Computed values

At the HSE06 hybrid DFT level, Ni on Ge's site in rutile GeO2 (space group P42/mnm) (charge -2, spin 1, about D2h symmetry, nucleus: Ge with 6 O at 1.81 to 1.96 Å, 3.39 Å from the atom with the most spin, mean of 4 alike) shows a germanium-73 quadrupole coupling constant (QCC) of -12.4 MHz, a ηQ of 0.60, a site spin magnetisation (Voronoi-cell integration) of 0.002 electrons, a s-orbital spin population in the atom's PAW sphere of 0.001 electrons and a spin-up minus spin-down p occupation in the atom's PAW sphere of 0.001 electrons.